Ge1 Se1 Sn2 Te2 (space group P3m1), -2% isotropic strain within the (0001) plane
functional: r²SCAN
a-axis length: 4.212 Å
lattice constant c: 22.89 Å
mass per unit volume: 6.083 g/cm³
mean NN distance: 2.877 Å
shortest bond length from Ge to its first coordination sphere: 2.830 Å
longest center-to-vertex distance in the Ge coordination polyhedron: 3.240 Å

Ge4 Si3 Sn3 (space group Imm2)
functional: GFN1-xTB (tight binding)
mean atomic volume: 26 Å³ per atom